First-principles data

At the HSE06 level, TaPtIn (space group F-43m) shows a calculated band-gap energy of 1.48 eV.
At the PBEsol level, CaHgTl (space group P-6m2) shows a calculated band-gap energy of 0.00 eV.